Sc$_{2}$SeTe$_{2}$ in R-3m by LDA -> formation energy -1.36 eV/atom
Ga$_{4}$C$_{2}$SSe in I-4 by PET-OMat-S+D3(BJ) (machine-learned potential) -> formation energy -0.16 eV/atom
AlCo$_{2}$RuC in P4/mmm by MACE-MPA-0 (machine-learned potential) -> formation energy -0.20 eV/atom
Al$_{2}$GaNi$_{4}$Y in R-3m by vdW-DF2 -> formation energy -0.51 eV/atom
Fe2BiNbO6 in R3 by rev-vdW-DF2 -> formation energy -1.71 eV/atom
Hf3Sn in Pm-3m by vdW-DF-C09 -> formation energy -0.28 eV/atom
Ga$_{3}$TiZr$_{2}$ in P4/mmm by r2SCAN -> formation energy -0.46 eV/atom
L12 Pt$_{3}$Co by HSE06 -> formation energy -0.39 eV/atom
Hf2S3 in C2/m by mBEEF -> formation energy -1.63 eV/atom
La$_{2}$NaSe$_{3}$ in P-3m1 by r2SCAN -> formation energy -2.10 eV/atom
Mo$_{5}$Ta$_{3}$ in R32 by TM -> formation energy 0.01 eV/atom
Co$_{5}$VNb$_{4}$ in P4/mmm by BEEF-vdW (remark: doubtful: it includes the strain energy of another functional's geometry) -> formation energy -0.05 eV/atom
ReMoS$_{4}$ in P2$_{1}$/m by r2SCAN+D3(BJ) -> formation energy -0.74 eV/atom
LaNa$_{3}$As$_{2}$ in P-3m1 by r2SCAN+D3(BJ) -> formation energy -0.95 eV/atom
Pt$_{4}$MoS$_{6}$Se$_{4}$ in P3m1 by OFR2 (remark: doubtful: it includes the strain energy of another functional's geometry) -> formation energy -0.45 eV/atom
SrSe$_{2}$ in C2/c by optB88-vdW -> formation energy -1.54 eV/atom
Pt$_{7}$Ru$_{2}$ in P-31m by SevenNet-0 (machine-learned potential) -> formation energy 0.04 eV/atom
Sn$_{3}$MgSr$_{2}$ in Cm by PET-OMat-S (machine-learned potential) -> formation energy -0.50 eV/atom
Pb2ScNbO6 in C2/m by MACE-MPA-0 (machine-learned potential) -> formation energy -2.41 eV/atom
WOCl$_{3}$ in C2/m by r2SCAN+rVV10 -> formation energy -1.40 eV/atom; vs experimental value: WOCl3 (phase not stated): formation enthalpy = -694.1 kJ/mol (single crystal)
Zn$_{3}$NiLa$_{2}$ in Pmm2 by r2SCAN -> formation energy -0.36 eV/atom
In3Al4As6Sb in Imm2 by PBEsol -> formation energy -0.27 eV/atom
Bi2GaSbTe6 in Cm by r2SCAN (remark: doubtful: it includes the strain energy of another functional's geometry) -> formation energy -0.21 eV/atom
Ti6CoCu in I4/mmm by SevenNet-l3i5 (machine-learned potential) -> formation energy -0.16 eV/atom